Simulation summary

| Formula | Case | Method | Remark | r(Ir···C) of the scissile bond in the transition structure [Å] | abs(ν_imag) at the TS, rigid slab [1/cm] | Q_ads^TS (Bader, net) [e] | ΔZPE‡ (forward) [eV] |
|---|---|---|---|---|---|---|---|
| the reaction Ir(acac)(CO)2* → Ir(acac)(CO)* + CO* on Ir(111) precovered with 23.0 B per nm² | 1.61 nm² cell, acac: acetylacetonate | rev-vdW-DF2 | the layer has a lower arrangement that the search missed; the barrier may be far too high, as the path may not begin at the reactant's lowest pose; the surface itself rearranges; the search may have missed a lower arrangement of the layer | 2.55 | 86 | -0.93 | -0.06 |